We ran vdW-DF2 on indium incorporated on the tin sublattice in intermetallic Ti3Sn (Pm-3m) (1 in every 8 substituted) and found that its energy of substitution is 0.39 eV. When an intermetallic CaIn2SnBi2(110) slab (Pmc21) (slab thickness = 4.2 Å) is calculated with PBEsol, the density of states within about 0.2 eV of the Fermi energy is 0.254 states/eV per atom. When the (100) surface plane of Hf3NiGe2 (hafnium nickel germanide) (Pnma) (slab thickness = 10.6 Å) is calculated with HISS, the calculated energy band gap is 0.00 eV. We ran SG4 on the (110) surface plane of HfTaC2 (hafnium tantalum carbide) (P4/nmm) (slab thickness = 6.8 Å) (remark: doubtful: it includes the strain energy of another functional's geometry) and found that its surface energy γ is 1.88 J m-2. We ran r2SCAN on MgCd4Zn2Te7 (magnesium cadmium zinc telluride) (Imm2) and found that its unit-cell edge length a is 4.522 Å, its length of lattice vector b is 4.526 Å and its unit cell dimension c is 45.21 Å. When Li8Pb3 (C2/m) is calculated with OFR2 (remark: doubtful: it includes the strain energy of another functional's geometry), the formation energy from the elements is -0.36 eV/atom. We ran PBEsol on chlorine incorporated on the sulfur sublattice in S2Te3Y6Zn (C2/m) (1 in every 6 substituted) and found that its energy of substitution is 1.38 eV. We ran PBEsol on an Al2AsGa2P3(11-20) slab (P3m1) (slab thickness = 7.8 Å) and found that its ionisation energy is 5.62 eV. We ran PBEsol on an intermetallic Pt8Ni(001) slab (I4/mmm) (slab thickness = 7.7 Å) and found that its workfunction is 5.65 eV. We ran vdW-DF3-opt1 on Y2CuSe (yttrium copper selenide) (Cmcm) and found that its density of states within about 0.2 eV of the Fermi energy is 0.646 states/eV per atom. We ran PET-MAD-S 1.6 (machine-learned potential) on Ti2SnN (titanium tin nitride) (R3m) and found that its bulk elastic modulus is 134 GPa. We ran vdW-DF-cx on intermetallic SrMgAu5 (I-4m2) and found that its density of states within about 0.2 eV of the Fermi energy is 0.358 states/eV per atom. When the (11-20) surface of Y2PtTe (R-3m) (4.1 Å film) is calculated with PBEsol, the surface energy γ is 0.98 J m-2. When zinc incorporated on the aluminum sublattice in fluorite-type gold dialuminide (1 in every 16 substituted) is calculated with PBEsol+D3, the density of states within about 0.4 eV of the Fermi energy is 0.300 states/eV per atom. We ran PBEsol on an intermetallic La4YSn3(101) slab (I4/mcm) (slab thickness = 5.6 Å) and found that its density of states within about 0.2 eV of the Fermi energy is 1.189 states/eV per atom. We ran LDA on Cs2KRbTe6 (cesium potassium rubidium telluride) (Cm) and found that its effective mass of electrons is 0.55 m₀. We ran HSEsol on Sc3C (scandium carbide) (Immm) and found that its calculated energy band gap is 0.00 eV. When iridium incorporated on the niobium sublattice in L12 NbRu3 (1 in every 8 substituted) is calculated with r2SCAN+rVV10 (remark: doubtful), the energy of substitution is 0.97 eV. When the (10-10) surface plane of NaIrS2 (sodium iridium sulfide) (P-3m1) (slab thickness = 15.7 Å) is calculated with vdW-DF3-opt2, the ionisation energy is 4.66 eV. When a S3Sc6Se2(010) slab (C2/m) (slab thickness = 16.4 Å) is calculated with r2SCAN+D3(BJ) (remark: doubtful: it includes the strain energy of another functional's geometry), the surface energy γ is 1.28 J m-2. When Ti2FePtSb2 (I-42d) is calculated with BEEF-vdW (remark: doubtful), the effective mass of electrons is 0.66 m₀. We ran PET-OMAD-S+D3(BJ) (machine-learned potential) on a sheet of LuOBr (R-3m) (2 layers) and found that its cleavage energy Ecl is 0.42 J m-2. When SrInN (P4/nmm) is calculated with r2SCAN, the unit-cell edge length a is 3.884 Å, the unit cell dimension c is 8.291 Å, the mass density is 5.745 g/cc, the mean nearest-neighbor separation is 2.231 Å and the closest atom–atom distance is 2.070 Å. When Zr substituting for Y in YAuO (P4/nmm) (1 in 8) is calculated with PET-MAD-S 1.6 (machine-learned potential), the energy of substitution is 0.66 eV. We ran PBEsol on a thin film exposing the (100) face of CsVS3 (cesium vanadium sulfide) (thickness ≈ 10 Å, indices referred to the ordered cell, O substituted for the outermost S) and found that its ionisation energy is 3.78 eV. When Sb4Sc5Te (I4/m) is calculated with r2SCAN, the V/N is 25.5 Å³ per atom. We ran r2SCAN+rVV10 on manganese incorporated on the ruthenium sublattice (next to 3 Al, 1 Co, 7 Cu and 3 Ru) in intermetallic Ru2CoCu4Al (R3m) (1 in every 8 substituted) and found that its energy of substitution is -0.44 eV. We ran SevenNet-0 (machine-learned potential) on Fe3Ga2Ge4 (Cmcm) (remark: doubtful: it relaxed to a cell whose proportions differ from the given one's by over 8%) and found that its highest Gamma-point phonon wavenumber of the calculated cell is 241.1 cm^-1. When LiTaO2 (P63/mmc) is calculated with SevenNet-0 (machine-learned potential), the stiffness matrix element C44 is 41.91 GPa, the Poisson's ratio νH in the Hill approximation is 0.345, the aggregate compressional wave velocity VP is 5.042 km s⁻¹, the polycrystalline shear wave velocity is 2.454 km s⁻¹ and the Debye characteristic temperature from elastic data is 384.1 K. We ran PET-OMAD-S (machine-learned potential) on intermetallic MgYRh (P-62m) and found that its V/N is 20.0 Å³ per atom. When PdNiGeSi (Pmn21) is calculated with PET-OMat-S (machine-learned potential), the bulk elastic modulus is 136 GPa. We ran r2SCAN on an intermetallic Mn3Ga4(10-11) slab (R-3m) (slab thickness = 10.6 Å) and found that its surface energy γ is 1.16 J m-2.